Computed values

| Crystal | Symmetry | System | Theory | Remark | Result |
|---|---|---|---|---|---|
| K1 La1 O6 Ti2 | Pmm2, No. 25 | +1.8% [001]/[010] shear strain | PET-MAD-S 1.6 (machine-learned potential) | - | strain energy 1.242 meV per atom; stress in shear 1.829 GPa |
| MgGeN2 | R-3m | +2% biaxial strain in the (0001) plane | PBEsol | - | strain energy 12.40 meV per atom; mean in-plane normal stress in the tension-positive convention 10.06 GPa |
| Ge1 Si2 Sn1 | R3m, No. 160 | +1% [0001] uniaxial strain | GFN1-xTB (tight binding) | - | strain energy 0.879 meV per atom; σ_uniaxial (tensile > 0) 1.130 GPa |
| tetragonal Ru2Si3 | P-4c2 | +0.75% biaxial strain in the (001) plane | SevenNet-l3i5 (machine-learned potential) | - | strain energy 1.441 meV per atom; mean in-plane normal stress in the tension-positive convention 2.251 GPa |
| Fe1 Ni2 Pt1 | P-6m2, No. 187 | -1.2% [1-100] uniaxial strain | EAM (force field) | - | strain energy 0.591 meV per atom; σ_uniaxial (tensile > 0) -1.283 GPa |
| AlSb | F-43m | -3% uniaxial strain along [111] | PET-MAD-S 1.6 (machine-learned potential) | - | strain energy 6.591 meV per atom; σ_uniaxial (tensile > 0) -2.480 GPa |
| BaSrTi₂O₆ (BST 50/50) | Amm2, No. 38 | +0.5% [100] uniaxial strain | rigid-ion Morse (force field) | doubtful | strain energy 0.160 meV per atom; σ_uniaxial (tensile > 0) 0.766 GPa |
| Al1 Nb1 O6 Pb2 | P4/mmm, No. 123 | +2% [110] uniaxial strain | PET-MAD-S 1.6 (machine-learned potential) | - | strain energy 3.812 meV per atom; σ_uniaxial (tensile > 0) 4.975 GPa |
| Mg1 O3 Zn2 | Cm, No. 8 | +2.4% isotropic strain within the (100) plane | SevenNet-0 (machine-learned potential) | - | strain energy 7.696 meV per atom; mean in-plane normal stress in the tension-positive convention 4.142 GPa |
| Ge2BiSb3Te8 | Cm | -0.8% uniaxial strain along [100] | MACE-MPA-0 (machine-learned potential) | - | strain energy 0.221 meV per atom; σ_uniaxial (tensile > 0) -0.260 GPa |
| tetragonal WSi2 | I4/mmm | -1% biaxial strain in the (001) plane | MACE-MPA-0 (machine-learned potential) | - | strain energy 5.791 meV per atom; mean in-plane normal stress in the tension-positive convention -6.975 GPa |
| Co12 Mo2 Nb1 Ta1 | P-6m2, No. 187 | -0.5% isotropic strain within the (0001) plane | PET-OMat-S (machine-learned potential) | - | strain energy 0.916 meV per atom; mean in-plane normal stress in the tension-positive convention -2.520 GPa |